Simulation summary

| Compound | System | Theory | Remark | E_TS relative to the separated reactants [eV] | Surface reaction barrier starting from the adsorbed state [eV] | Adsorbed-product state energy with respect to the isolated reactants [eV] | Reaction energy between isolated reactants and isolated products [eV] |
|---|---|---|---|---|---|---|---|
| a-SiO2 (4.1 OH/nm²) | reaction O-[C3H9Si]* + InCp → O-In* + [C3H9Si]C5H5 (InCp = (cyclopentadienyl)indium) at a full inhibitor layer of (dimethylamino)trimethylsilane (bound by SiMe3(NMe2) + H* → SiC3H9* + C2H7N; 2.8 per nm²), less one molecule per cell,, in-plane cell area 1.45 nm² | ωB97M-V//r2SCAN+rVV10 | not checked against measurements; one patch of a glass that a learned potential made; the slab has a lower form | 2.06 | 2.73 | 0.54 | 1.41 |